r2SCAN predicts that NaCN<sub>2</sub>H (Pbcm) (remark: without LO-TO splitting) has a highest Γ-point phonon frequency of 3459 cm-1.
PBEsol+U predicts that EuCrO<sub>4</sub> (I4<sub>1</sub>/amd) (remark: without LO-TO splitting) has a highest Γ-point phonon frequency of 909 cm-1.
r2SCAN predicts that Sc<sub>4</sub>S<sub>3</sub> (Cmmm) (remark: without LO-TO splitting) has a highest Γ-point phonon frequency of 379 cm-1.
r2SCAN predicts that BaSr<sub>2</sub>O<sub>3</sub> (P-3m1) (remark: without LO-TO splitting) has a highest Γ-point phonon frequency of 433 cm-1.